formula; symmetry; case; observed; theory; result
(010)-oriented TiO2 surface; Pnma, #62; 5.7 Å thick layer; TiO2 (rutile, P42/mnm): electron affinity = 3.9 eV (approximate); HSE03; EA 4.09 eV
Sr2NF; -; (11-20) film, thickness ≈ 8 Å, indexed as {110} in the underlying cubic cell; -; PBE+D3(BJ); ionisation energy 2.21 eV
Sn3S2Se4; -; sheet; -; r2SCAN; ionisation energy 6.46 eV
Ir2AlGa; P4/mmm; -; -; r2SCAN+rVV10; mean atomic volume 13.6 Å^3/atom